Calculated properties

At the ωB97M-V/SMD//B3LYP-D4 level, the second transition structure along the aqueous pathway for NH3-facilitated Ge–Si scission by water in SiGe modeled as a GeH(OH)2-SiH3 cluster (3 further explicit waters, etchant at 1 mol/L, associative path; at this point: Ge-Si breaks) shows a Ge-Si Wiberg bond order (bond to the leaving group) of 0.17, an intrinsic atomic orbital charge on the central Ge of 1.44 e and an intrinsic atomic orbital charge on the leaving Si of -0.28 e.